At the RPBE level, S on Al's site near Al on Ru's site in RuAl (No. 221) (remark: not checked against measurements; may not be converged with the cell's size) shows a formation-energy difference from S_Ru of -0.19 eV.